{"formula": "cubic NbCo4Al", "sg": "F-43m, No. 216", "case": "uniaxial strain ε = +0.75% along [001]", "xc": "DFT (r2SCAN)", "remark": "without LO-TO splitting", "top optical phonon [cm⁻¹]": 397}
{"formula": "trigonal Cd4Zn2Se5Te", "sg": "P3m1, No. 156", "case": "P = 1.5 GPa", "xc": "DFT (r2SCAN)", "remark": "without LO-TO splitting", "top optical phonon [cm⁻¹]": 230}